Simulation summary

According to r²SCAN, the (10-12) surface of HgZr4N3 in P63/mmc has a surface energy of 1.83 J/m2. At the GGA-PBEsol level, KBaPt₃AuTl₂In₂ in Pm shows a net magnetic moment of 0.00 μB/atom.